Relaxed structures from a DFT study of a free-standing (001) film of 6 cation layers cut from monoclinic (P21/c) ZrO2; 2×1 cell, bare, doped with 1 Nb for Zr and 1 N for O per 54 Å² cell

They can include metastable forms, forms that only their symmetry keeps from distorting, and reference structures, such as a clean host or a free molecule. Many lattices were held, and may come from another functional. Learned potentials proposed many of the starting structures, and made any amorphous part.

A film (1 N, 1 Nb, 47 O and 23 Zr atoms), relaxed in r2SCAN+rVV10:
72
Lattice="10.2594 0 0 0 5.2336 0 0 0 29.3" pbc="T T F"
O 9.228 1.505 6.996
O 4.011 4.399 7.043
O 6.878 4.364 7.012
O 1.054 4.099 7.192
Zr 8.032 0.366 8.018
Zr 5.491 3.418 7.987
Zr 0.082 2.703 8.136
Zr 2.547 4.883 8.262
O 1.619 1.498 8.643
O 6.683 1.784 8.586
O 8.984 4.019 9.134
O 3.896 3.635 9.444
O 3.852 0.967 9.571
O 9.113 1.372 9.676
O 6.361 4.143 9.74
O 1.248 3.863 9.857
Zr 2.615 2.321 10.492
Zr 7.59 2.53 10.478
Zr 9.995 5.028 10.834
Zr 4.813 5.016 10.903
O 6.359 1.188 11.335
O 1.24 1.087 11.38
O 8.436 3.944 11.794
O 3.283 3.888 11.937
O 3.69 1.306 12.177
O 8.794 1.343 12.214
O 5.774 4.114 12.584
O 0.566 4.157 12.611
Zr 2.135 0.207 13.144
Zr 7.281 0.251 13.133
Zr 9.541 2.835 13.503
Zr 4.41 2.851 13.525
O 0.849 1.553 14.023
O 5.977 1.552 14.002
O 2.858 3.958 14.53
O 8.007 3.951 14.455
O 3.268 1.307 14.776
O 8.379 1.286 14.837
O 0.144 3.695 15.299
O 5.281 3.713 15.275
Zr 1.713 2.409 15.774
Zr 6.849 2.419 15.784
Zr 9.102 4.989 16.177
Zr 4 5.06 16.161
O 0.357 1.131 16.719
O 5.546 1.135 16.703
O 7.583 3.903 17.084
O 2.426 3.957 17.129
O 2.836 1.374 17.365
O 7.967 1.301 17.479
O 4.875 4.189 17.92
O 10.021 4.066 17.983
Zr 1.29 0.232 18.389
Zr 6.411 0.257 18.473
Zr 3.516 2.942 18.777
Zr 8.747 2.693 18.851
O 4.821 1.399 19.459
O 10.01 1.075 19.594
O 7.276 3.935 19.608
O 2.332 4.323 19.749
O 2.203 1.646 19.846
N 7.359 1.331 20.181
O 4.609 3.773 20.621
O 9.694 3.471 20.736
Zr 3.573 0.389 20.981
Nb 6.072 2.522 21.099
Zr 0.622 1.843 21.313
Zr 8.331 4.934 21.25
O 5.136 1.281 22.084
O 2.18 0.908 22.243
O 7.082 3.656 22.217
O 9.543 0.834 22.304

A film (1 N, 1 Nb, 47 O and 23 Zr atoms), relaxed in r2SCAN+rVV10:
72
Lattice="10.2594 0 0 0 5.2336 0 0 0 29.3" pbc="T T F"
O 9.252 1.509 6.997
O 4.035 4.404 7.044
O 6.902 4.37 7.016
O 1.076 4.105 7.192
Zr 8.057 0.372 8.02
Zr 5.515 3.423 7.989
Zr 0.107 2.708 8.136
Zr 2.57 4.888 8.263
O 1.646 1.505 8.639
O 6.707 1.788 8.59
O 9.007 4.023 9.136
O 3.92 3.64 9.443
O 3.875 0.971 9.575
O 9.136 1.377 9.677
O 6.385 4.147 9.745
O 1.272 3.867 9.855
Zr 2.638 2.327 10.494
Zr 7.613 2.534 10.481
Zr 10.018 5.032 10.834
Zr 4.835 5.019 10.904
O 6.379 1.196 11.341
O 1.265 1.089 11.374
O 8.457 3.948 11.798
O 3.308 3.889 11.934
O 3.713 1.308 12.182
O 8.817 1.347 12.218
O 5.796 4.12 12.591
O 0.591 4.161 12.604
Zr 2.156 0.212 13.145
Zr 7.301 0.259 13.136
Zr 9.562 2.847 13.504
Zr 4.437 2.85 13.525
O 0.876 1.568 14.011
O 6.001 1.552 14.017
O 2.89 3.96 14.519
O 8.029 3.968 14.463
O 3.289 1.305 14.784
O 8.404 1.309 14.845
O 0.175 3.715 15.283
O 5.304 3.701 15.287
Zr 1.74 2.421 15.772
Zr 6.869 2.416 15.808
Zr 9.131 5.012 16.162
Zr 4.023 5.051 16.159
O 0.388 1.144 16.694
O 5.578 1.103 16.708
O 7.615 3.923 17.096
O 2.469 3.953 17.115
O 2.871 1.374 17.379
O 7.969 1.311 17.506
O 10.068 4.073 17.927
O 4.911 4.159 17.931
Zr 1.348 0.242 18.378
Zr 6.431 0.203 18.466
Zr 8.849 2.749 18.817
Zr 3.546 2.92 18.817
O 10.046 1.121 19.495
O 4.912 1.38 19.472
O 7.257 3.816 19.64
O 2.325 4.3 19.701
O 2.238 1.627 19.889
O 7.413 1.094 20.202
O 4.53 3.722 20.691
N 9.682 3.484 20.754
Zr 3.532 0.327 21.063
Zr 6.03 2.446 21.154
Zr 0.56 1.754 21.283
Nb 8.35 4.72 21.267
O 5.02 1.138 22.144
O 9.34 0.769 22.217
O 2.033 0.755 22.255
O 7.193 3.711 22.303

A film (1 N, 1 Nb, 47 O and 23 Zr atoms), relaxed in r2SCAN+rVV10:
72
Lattice="10.2594 0 0 0 5.2336 0 0 0 29.3" pbc="T T F"
O 9.248 1.498 6.975
O 4.028 4.397 7.023
O 6.895 4.358 6.992
O 1.069 4.096 7.172
Zr 8.051 0.36 7.995
Zr 5.507 3.412 7.965
Zr 0.101 2.699 8.116
Zr 2.564 4.879 8.242
O 1.639 1.495 8.62
O 6.702 1.778 8.562
O 8.999 4.013 9.113
O 3.913 3.629 9.421
O 3.87 0.961 9.553
O 9.13 1.366 9.655
O 6.376 4.134 9.721
O 1.264 3.856 9.835
Zr 2.632 2.316 10.473
Zr 7.607 2.524 10.456
Zr 10.01 5.021 10.812
Zr 4.828 5.008 10.882
O 6.376 1.181 11.312
O 1.259 1.077 11.352
O 8.45 3.937 11.772
O 3.3 3.879 11.912
O 3.707 1.298 12.159
O 8.812 1.337 12.196
O 5.787 4.11 12.57
O 0.58 4.153 12.588
Zr 2.149 0.199 13.121
Zr 7.297 0.245 13.109
Zr 4.429 2.838 13.502
Zr 9.554 2.834 13.483
O 5.997 1.543 13.981
O 0.871 1.558 13.989
O 8.026 3.958 14.43
O 2.879 3.947 14.497
O 3.285 1.292 14.76
O 8.397 1.293 14.826
O 0.166 3.697 15.272
O 5.29 3.681 15.27
Zr 1.739 2.411 15.746
Zr 6.851 2.389 15.782
Zr 4.023 5.044 16.138
Zr 9.127 4.997 16.136
O 0.383 1.13 16.667
O 5.579 1.075 16.67
O 7.622 3.888 17.049
O 2.456 3.95 17.096
O 2.866 1.376 17.358
O 7.962 1.288 17.497
O 10.052 4.082 17.945
O 4.891 4.164 17.924
Zr 1.334 0.243 18.355
Zr 6.437 0.173 18.486
Zr 8.793 2.738 18.758
Zr 3.524 2.926 18.788
O 10.06 1.151 19.488
O 4.911 1.395 19.46
N 7.302 3.838 19.659
O 2.288 4.289 19.694
O 2.248 1.618 19.871
O 7.417 1.129 20.24
O 4.496 3.737 20.686
O 9.715 3.487 20.789
Zr 3.561 0.345 21.034
Zr 6.032 2.508 21.117
Nb 8.284 4.736 21.205
Zr 0.606 1.766 21.269
O 9.383 0.773 22.129
O 5.03 1.158 22.113
O 2.034 0.763 22.234
O 7.198 3.786 22.325

A film (1 N, 1 Nb, 47 O and 23 Zr atoms), relaxed in r2SCAN+rVV10:
72
Lattice="10.2594 0 0 0 5.2336 0 0 0 29.3" pbc="T T F"
O 9.199 1.488 6.986
O 3.983 4.398 7.028
O 6.851 4.35 6.993
O 1.027 4.08 7.178
Zr 8 0.351 8.006
Zr 5.46 3.406 7.964
Zr 0.053 2.689 8.123
Zr 2.516 4.868 8.25
O 1.586 1.481 8.631
O 6.65 1.77 8.57
O 8.955 4.006 9.118
O 3.866 3.615 9.422
O 3.818 0.949 9.563
O 9.077 1.358 9.666
O 6.332 4.132 9.717
O 1.218 3.846 9.842
Zr 2.582 2.305 10.483
Zr 7.553 2.517 10.463
Zr 9.962 5.01 10.818
Zr 4.783 4.996 10.884
O 6.327 1.172 11.322
O 1.209 1.068 11.366
O 8.41 3.92 11.775
O 3.261 3.864 11.909
O 3.659 1.282 12.173
O 8.766 1.315 12.206
O 0.542 4.126 12.592
O 5.752 4.088 12.558
Zr 2.104 0.179 13.13
Zr 7.25 0.228 13.116
Zr 4.392 2.827 13.503
Zr 9.521 2.806 13.487
O 0.814 1.51 14.016
O 5.958 1.531 13.993
O 7.99 3.934 14.43
O 2.839 3.93 14.482
O 3.242 1.286 14.789
O 8.356 1.27 14.834
O 0.119 3.656 15.289
O 5.268 3.699 15.25
Zr 1.7 2.381 15.77
Zr 6.827 2.399 15.784
Zr 3.972 5.017 16.139
Zr 9.089 4.977 16.139
O 0.341 1.086 16.727
O 5.502 1.126 16.681
O 2.476 3.866 17.041
O 7.623 3.879 17.061
O 2.722 1.305 17.427
O 7.92 1.302 17.483
O 4.888 4.172 17.895
O 10.088 4.078 17.963
Nb 1.143 0.325 18.466
Zr 6.351 0.269 18.457
Zr 3.47 2.944 18.737
Zr 8.775 2.731 18.824
O 4.859 1.439 19.396
N 10.036 1.084 19.544
O 7.245 3.934 19.588
O 2.21 4.416 19.555
O 2.234 1.74 19.905
O 7.362 1.304 20.146
O 4.418 3.809 20.6
O 9.652 3.481 20.705
Zr 3.54 0.423 21.018
Zr 5.993 2.632 21.116
Zr 8.34 4.951 21.244
Zr 0.588 1.854 21.335
O 4.992 1.26 22.078
O 2.029 0.723 22.215
O 7.088 3.838 22.249
O 9.427 0.946 22.314

A film (1 N, 1 Nb, 47 O and 23 Zr atoms), relaxed in r2SCAN+rVV10:
72
Lattice="10.2594 0 0 0 5.2336 0 0 0 29.3" pbc="T T F"
O 9.211 1.481 6.976
O 6.865 4.344 6.98
O 3.999 4.398 7.019
O 1.046 4.069 7.167
Zr 8.011 0.345 7.995
Zr 5.474 3.401 7.952
Zr 0.067 2.681 8.113
Zr 2.53 4.86 8.242
O 1.598 1.47 8.624
O 6.661 1.764 8.561
O 8.97 4.002 9.103
O 3.881 3.606 9.412
O 3.829 0.941 9.563
O 9.089 1.354 9.657
O 6.347 4.128 9.704
O 1.233 3.837 9.832
Zr 2.595 2.298 10.479
Zr 7.565 2.512 10.452
Zr 9.98 5.005 10.805
Zr 4.796 4.984 10.876
O 6.341 1.163 11.314
O 1.225 1.061 11.358
O 8.432 3.91 11.76
O 3.28 3.848 11.903
O 3.673 1.265 12.181
O 8.784 1.303 12.198
O 5.775 4.065 12.54
O 0.562 4.125 12.578
Zr 2.117 0.172 13.136
Zr 7.263 0.219 13.1
Zr 4.411 2.815 13.496
Zr 9.551 2.796 13.471
O 0.856 1.526 13.998
O 5.963 1.503 13.992
O 8.013 3.926 14.411
O 2.875 3.93 14.48
O 3.263 1.292 14.824
O 8.368 1.259 14.82
O 5.309 3.699 15.229
O 0.148 3.655 15.263
Zr 1.727 2.396 15.788
Zr 6.847 2.378 15.785
Zr 4.034 5.013 16.13
Zr 9.079 4.952 16.099
O 0.37 1.044 16.643
O 5.538 1.128 16.7
O 2.511 3.914 17.044
O 7.691 3.796 17.05
O 7.976 1.226 17.505
O 2.697 1.386 17.517
O 10.142 4.011 17.909
O 4.964 4.165 17.851
Nb 1.153 0.21 18.339
Zr 6.37 0.266 18.508
Zr 8.833 2.676 18.84
Zr 3.55 3.009 18.798
O 4.974 1.521 19.402
N 0.006 1.113 19.528
O 2.438 4.686 19.491
O 7.377 3.959 19.578
O 7.489 1.331 20.156
O 2.548 2.151 20.333
O 4.692 4.012 20.519
O 9.762 3.473 20.675
Zr 3.638 0.506 21.1
Zr 6.111 2.704 21.117
Zr 8.48 4.961 21.243
Zr 0.726 1.855 21.376
O 5.045 1.433 22.143
O 2.013 0.49 22.177
O 9.494 0.99 22.324
O 7.217 3.887 22.26

A film (1 N, 1 Nb, 47 O and 23 Zr atoms), relaxed in r2SCAN+rVV10:
72
Lattice="10.2594 0 0 0 5.2336 0 0 0 29.3" pbc="T T F"
O 9.231 1.521 7.003
O 6.882 4.378 7.029
O 4.015 4.407 7.055
O 1.056 4.117 7.203
Zr 8.04 0.381 8.028
Zr 5.496 3.432 8.005
Zr 0.088 2.717 8.145
Zr 2.552 4.897 8.273
O 1.629 1.516 8.648
O 6.69 1.797 8.603
O 8.989 4.03 9.148
O 3.904 3.654 9.458
O 3.86 0.984 9.583
O 9.122 1.383 9.681
O 6.368 4.16 9.76
O 1.255 3.876 9.862
Zr 2.62 2.338 10.5
Zr 7.6 2.543 10.488
Zr 9.999 5.036 10.848
Zr 4.821 5.037 10.919
O 1.251 1.093 11.386
O 6.356 1.225 11.366
O 8.434 3.955 11.812
O 3.286 3.903 11.941
O 3.693 1.32 12.189
O 8.81 1.35 12.208
O 5.767 4.14 12.612
O 0.575 4.16 12.612
Zr 2.135 0.207 13.143
Zr 7.304 0.272 13.155
Zr 9.527 2.834 13.522
Zr 4.426 2.856 13.524
O 5.948 1.545 14.042
O 0.852 1.554 14.031
O 2.905 3.952 14.538
O 7.998 3.964 14.459
O 3.268 1.288 14.786
N 8.319 1.346 14.899
O 0.18 3.723 15.287
O 5.347 3.654 15.302
Nb 6.898 2.303 15.758
Zr 1.709 2.386 15.777
Zr 4.019 5.019 16.124
Zr 9.085 4.971 16.155
O 0.353 1.134 16.739
O 5.633 1.102 16.654
O 7.624 3.69 17.016
O 2.453 3.934 17.117
O 2.872 1.344 17.363
O 7.957 1.168 17.551
O 4.886 4.185 17.906
O 10.032 4.032 17.967
Zr 1.325 0.211 18.383
Zr 6.369 0.209 18.512
Zr 8.821 2.665 18.792
Zr 3.517 2.928 18.789
O 4.899 1.401 19.432
O 10.033 1.047 19.583
O 7.311 3.867 19.576
O 2.292 4.271 19.728
O 2.244 1.61 19.849
O 7.408 1.222 20.187
O 4.562 3.787 20.615
O 9.723 3.426 20.689
Zr 3.59 0.369 21.028
Zr 6.065 2.555 21.159
Zr 8.405 4.876 21.247
Zr 0.65 1.809 21.313
O 5.056 1.191 22.103
O 2.127 0.819 22.253
O 9.53 0.86 22.297
O 7.187 3.762 22.274

A film (1 N, 1 Nb, 47 O and 23 Zr atoms), relaxed in r2SCAN+rVV10:
72
Lattice="10.2594 0 0 0 5.2336 0 0 0 29.3" pbc="T T F"
O 9.243 1.499 7.004
O 6.891 4.356 7.024
O 4.025 4.398 7.061
O 1.069 4.095 7.209
Zr 8.048 0.359 8.025
Zr 5.505 3.413 8.004
Zr 0.095 2.697 8.148
Zr 2.561 4.878 8.281
O 6.696 1.775 8.598
O 1.633 1.494 8.66
O 8.997 4.013 9.14
O 3.908 3.628 9.462
O 3.864 0.959 9.592
O 9.126 1.364 9.681
O 6.373 4.136 9.755
O 1.259 3.857 9.877
Zr 2.629 2.316 10.51
Zr 7.597 2.516 10.489
Zr 10.007 5.021 10.841
Zr 4.828 5.009 10.924
O 1.247 1.087 11.395
O 6.366 1.182 11.356
O 8.448 3.937 11.797
O 3.287 3.887 11.958
O 3.7 1.301 12.197
O 8.797 1.343 12.2
O 5.78 4.098 12.601
O 0.559 4.18 12.644
Zr 2.14 0.207 13.156
Zr 7.305 0.229 13.161
Zr 4.426 2.843 13.542
Zr 9.534 2.801 13.49
O 5.992 1.541 14.025
O 0.902 1.628 14.023
O 7.994 3.854 14.441
O 2.853 3.949 14.546
O 3.276 1.302 14.804
N 8.446 1.158 14.881
O 5.291 3.704 15.285
O 0.103 3.777 15.336
Zr 1.731 2.429 15.786
Zr 6.904 2.398 15.781
Nb 9.097 5.047 16.087
Zr 4.032 5.052 16.159
O 0.334 1.067 16.673
O 5.567 1.122 16.714
O 7.653 4.038 16.999
O 2.465 3.963 17.129
O 2.811 1.391 17.367
O 7.975 1.372 17.513
O 4.923 4.17 17.93
O 10.064 4.045 17.982
Zr 1.32 0.223 18.399
Zr 6.417 0.251 18.46
Zr 8.855 2.727 18.845
Zr 3.531 2.938 18.806
O 4.896 1.397 19.446
O 10.047 1.103 19.575
O 7.313 3.885 19.591
O 2.296 4.292 19.727
O 2.253 1.623 19.869
O 7.419 1.233 20.172
O 9.736 3.465 20.739
O 4.528 3.763 20.656
Zr 3.604 0.375 21.037
Zr 6.063 2.553 21.157
Zr 0.667 1.828 21.335
Zr 8.379 4.893 21.275
O 5.091 1.168 22.11
O 2.142 0.843 22.27
O 9.53 0.883 22.296
O 7.174 3.761 22.289

A film (1 N, 1 Nb, 47 O and 23 Zr atoms), relaxed in r2SCAN+rVV10:
72
Lattice="10.2594 0 0 0 5.2336 0 0 0 29.3" pbc="T T F"
O 9.245 1.527 7.001
O 4.026 4.425 7.044
O 6.892 4.392 7.016
O 1.072 4.12 7.192
Zr 8.047 0.39 8.022
Zr 5.505 3.442 7.987
Zr 0.098 2.729 8.138
Zr 2.562 4.907 8.264
O 1.632 1.521 8.648
O 6.699 1.81 8.584
O 9.001 4.044 9.133
O 3.911 3.661 9.445
O 3.866 0.994 9.574
O 9.127 1.396 9.686
O 6.376 4.168 9.742
O 1.264 3.887 9.855
Zr 2.627 2.347 10.496
Zr 7.603 2.557 10.477
Zr 10.013 5.051 10.838
Zr 4.829 5.045 10.903
O 6.375 1.218 11.331
O 1.262 1.103 11.385
O 8.449 3.967 11.785
O 3.299 3.909 11.934
O 3.709 1.329 12.182
O 8.82 1.359 12.243
O 0.591 4.16 12.604
O 5.778 4.156 12.601
Zr 7.308 0.267 13.134
Zr 2.154 0.219 13.152
Zr 4.422 2.864 13.519
Zr 9.564 2.868 13.518
O 0.842 1.536 14.03
O 6.017 1.604 13.987
O 8.079 4.038 14.425
O 2.906 3.963 14.531
O 3.28 1.303 14.774
O 8.317 1.341 14.917
O 0.182 3.689 15.301
O 5.346 3.655 15.302
Nb 6.75 2.301 15.821
Zr 1.712 2.366 15.791
Zr 9.077 4.944 16.181
Zr 4.006 5.029 16.175
O 0.365 1.084 16.713
N 5.617 1.138 16.674
O 7.602 3.673 17.019
O 2.441 3.895 17.133
O 2.851 1.306 17.371
O 8.035 1.116 17.571
O 4.878 4.155 17.923
O 10.014 4.001 17.953
Zr 1.31 0.171 18.399
Zr 6.37 0.203 18.501
Zr 8.804 2.632 18.812
Zr 3.52 2.891 18.807
O 4.884 1.365 19.467
O 10.032 1.016 19.594
O 7.306 3.84 19.588
O 2.287 4.238 19.735
O 2.237 1.574 19.855
O 7.409 1.209 20.186
O 4.544 3.746 20.639
O 9.725 3.403 20.693
Zr 3.594 0.34 21.044
Zr 6.062 2.529 21.174
Zr 8.402 4.851 21.248
Zr 0.653 1.786 21.323
O 5.066 1.153 22.121
O 2.132 0.807 22.266
O 9.529 0.835 22.299
O 7.189 3.739 22.282
